compound; symmetry; system; functional; result
rhombohedral magnesium ruthenium oxide (Mg3RuO6); R3, No. 146; neutral oxygen vacancy, O-rich; r²SCAN; energy of formation 1.44 eV
(001)-oriented tetragonal Mg-Ta-Rh compound MgTaRh2 surface; P4/mmm, No. 123; -; r²SCAN; work function 3.25 eV